DFT results

formula	symmetry	theory	volume [Å³ per atom]
MoMnIrSi	Imm2	DFT-PBEsol	13.1
Ba4SbP	P4/mmm	r2SCAN+SOC	41.9